Calculated properties

tetragonal MgLaPt (space group P4/nmm), (100) facet, 4.2 Å film
functional: HSE06 hybrid DFT
remark: doubtful: it includes the strain energy of another functional's geometry
surface energy: 0.71 J m⁻²